Computed values

PBEsol predicts that randomly distributed Pt_Ti substitutional defects in titanium disilicide in Fddd (c = 2.9/100 per lattice site, or 9% relative to Ti sites only) has a typical nearest-neighbour Pt–Pt separation of 4.46 Å, a typical distance d(Pt–Ti) to the closest Ti atom of 3.12 Å, a typical distance d(Pt–Si) to the closest Si atom of 2.52 Å, a typical nearest-neighbour Ti–Ti separation of 3.16 Å, a typical distance d(Ti–Si) to the closest Si atom of 2.53 Å and a typical nearest-neighbour Si–Si separation of 2.50 Å.